Calculated properties

Compound & Symmetry & Theory & Result & measured \\
\hline
LiGdCu2P2 & P-3m1 & DFT (r2SCAN) & mean imaginary part of the interband dielectric function from 800 to 2500 nm 11 & - \\
In3Ag5Mg2 & C2/m, no. 12 & DFT (r2SCAN) & wavelength of the dip in reflectivity 660 nm; reflectance at the dip 73 % & - \\
Ga2CuCo & P4/mmm, no. 123 & r2SCAN + SOC & μ_orb of Co (spins ∥ c) 0.032 Bohr magnetons; Co orbital moment for magnetization along the a axis 0.033 Bohr magnetons & - \\
manganese ditelluride & R-3m, no. 166 & r2SCAN+rVV10 & formation enthalpy -0.40 eV atom⁻¹ & MnTe2 (Pa-3): formation enthalpy -30 kcal/mol (298 K) \\
ordered Ba0.75Ca0.25 & Fm-3m, no. 225 & DFT (r2SCAN) & 5p orbital population per Ba atom (occupied states) 6.0; occupied Ba 5p band centre relative to EF -14.59 eV & - \\
C4H16Cd2O15S & C2/c, no. 15 & r2SCAN+rVV10 & Vzz(Cd) -3.81 ×10²¹ V/m²; EFG asymmetry parameter η at the Cd site 0.39; Vzz(S) -0.31 ×10²¹ V/m²; EFG asymmetry parameter η at the S site 0.50; S quadrupolar coupling magnitude 0.527 MHz; maximum sulfur nuclear quadrupole resonance (NQR) frequency 0.274 MHz & - \\
Ge2MoF8 & P-1, no. 2 & r2SCAN+U+rVV10 & effective mass of holes within the layers 5.6 m_0; mdh* 5.6 m_0; NV (300 K) 3.3e+20 per cm³; E(VB) − E(VB−1) in the spin channel of the valence-band maximum 0.25 eV; ΔE to VB top of opposite spin 0.68 eV & - \\
Mn2PbBr6 & C2/m, no. 12 & r2SCAN+U+rVV10 & net magnetization 0.00 Bohr magnetons per atom & - \\
C12H12BiCl3N2 & P-1, no. 2 & r2SCAN+rVV10 shifted to the HSE06 gap & refractive index at 37° from [001] at a wavelength of 589 nm 1.75; refractive index n at 38° from [010] (λ = 589 nm) 1.93; RI at 589 nm (vibration direction 57° from a) 1.96 & - \\
SnRu5Nb2B2 & P4/mbm, no. 127 & DFT (r2SCAN) & average volume per atom 13.4 Å3/atom & - \\
NaAgHfF6 & P-31c & DFT (r2SCAN) & Vzz(Hf) 11.5 ×10²¹ V/m²; EFG asymmetry parameter η at the Hf site 0.00; Hf quadrupolar coupling magnitude 933 MHz; maximum hafnium nuclear quadrupole resonance (NQR) frequency 200 MHz; Vzz(F) 3.58 ×10²¹ V/m²; EFG asymmetry parameter η at the F site 0.58 & - \\
CrFeCuO4 & P4_122, no. 91 & r2SCAN+U shifted to the HSE06 gap & long-wavelength refractive index 2.14; ε∞ 4.58; refractive index at 589 nm 2.20; optical anisotropy Δn in the long-wavelength limit 0.110; birefringence at a wavelength of 589 nm 0.120; Abbe's number 25 & - \\
Au7AgCu4 & P-1, no. 2 & DFT (r2SCAN) & orbital-resolved DOS at EF for Cu 3d (eV⁻¹ per Cu atom) 0.099; orbital-resolved DOS at EF for Ag 4d (eV⁻¹ per Ag atom) 0.049; orbital-resolved DOS at EF for Au 5d (eV⁻¹ per Au atom) 0.074 & - \\
Ir6MgSi4 & P-6m2, no. 187 & DFT (r2SCAN) & single-crystal elastic constant C11 393 GPa; single-crystal elastic constant C12 190 GPa; single-crystal elastic constant C13 192 GPa; single-crystal elastic constant C33 359 GPa; single-crystal elastic constant C44 102 GPa & - \\
U3SrCs4O12 & Im-3m, no. 229 & DFT (r2SCAN) & Vzz(Cs) 8.52 ×10²¹ V/m²; EFG asymmetry parameter η at the Cs site 0.00; Cs quadrupolar coupling magnitude 0.707 MHz; maximum cesium nuclear quadrupole resonance (NQR) frequency 0.152 MHz; Vzz(Sr) 0.00 ×10²¹ V/m²; Vzz(U) 32.1 ×10²¹ V/m² & - \\
TiHfGe & P-62m, no. 189 & DFT (r2SCAN) & Fermi-level density of states g(EF) in the presence of SOC 0.45 per eV per atom & - \\